Calculated properties

When Cs3Sr2PaS6 (C2/m) is calculated with r2SCAN+rVV10, the formation energy is -2.0 eV/atom.
We ran r2SCAN+rVV10 on monoclinic magnesium mercury selenide Mg2HgSe3 (Cc, No. 9) (T = 300 K) and found that its lattice thermal conductivity is 1.1 W/(m K), its isotopically pure lattice thermal conductivity is 1.2 W/(m K), its lattice thermal conductivity in 100 nm grains is 0.83 W/(m K), its lattice thermal diffusivity is 0.79 mm²/s, its isochoric heat capacity is 1.44 MJ/(m³ K) and its heat capacity weighted anharmonic linewidth percent of frequency is 3.0.
We ran r2SCAN+SOC on monoclinic Ag2In2SSe3 (C2, No. 5) (remark: The undoped crystal's own electrons and holes change the coefficient by 10 μV/K or more up to 10¹⁸ per cm³ at 600 K and up to 10¹⁹ at 900 K, and the second set's often at heavier doping and lower temperature too. Those values, of which some even have their sign reversed, hang on the gap, and on giving electrons and holes the same relaxation time. r2SCAN usually makes a gap too narrow. HSE06 gives these bands a gap of 1.15 eV) and found that its undoped Seebeck coefficient (600 K) is -404 μV/K and its undoped Seebeck coefficient (900 K) is -281 μV/K.
When p-type transport in β-Ge2Mo (I4/mmm, No. 139) is calculated with HSE06+SOC, the Seebeck coefficient at 300 K (doping 1e+18 per cm³) is 2 μV/K, the Seebeck coefficient at 300 K (doping 1e+19 per cm³) is 2 μV/K, the Seebeck coefficient at 300 K (doping 1e+20 per cm³) is 3 μV/K and the Seebeck coefficient at 300 K (doping 1e+21 per cm³) is 5 μV/K.